1. Hf3Si3N8 (No. 6): MACE-MPA-0 (machine-learned potential) (remark: without LO-TO splitting) top zone-centre optical mode 798 cm⁻¹
2. ordered PbHgSe0.5Te1.5 (No. 6): SevenNet-0 (machine-learned potential) formation energy -0.27 eV per atom
3. CaMn4O8 (No. 166), +1% biaxial strain in (0001), no Poisson relaxation: GGA-PBEsol density of states within about 0.4 eV of the Fermi energy 0.410 states/eV per atom, degree of spin polarisation around E_F -96.90 %, largest single-site spin moment (m_max) 2.133 Bohr magnetons, strain energy 2.574 meV per atom, ⟨σ_∥⟩ (tension positive) 3.373 GPa
4. Ni4AuCuSn2 (No. 166): PET-OMat-S (machine-learned potential) elastic stiffness c11 228.1 GPa, elastic stiffness c12 119.9 GPa, elastic stiffness c13 99.67 GPa, elastic stiffness c33 228.7 GPa, elastic stiffness c44 23.90 GPa